Calculated properties

Calculations on self-trapped holes (a peroxide at charge +2) in amorphous Ga-Zn oxide (Ga:Zn = 2:1) (on atoms within a few Å of an O site at the top of the valence band, originally bonded to Zn at 1.86 Å, Zn at 1.87 Å, Zn at 1.90 Å, Fermi level at the conduction band minimum, against the perfect film) with HISS (remark: a learned potential made the glass; not checked against measurements, and a related check on crystals missed; one site in one model) yield a formation energy (charge +2) of 5.79 eV.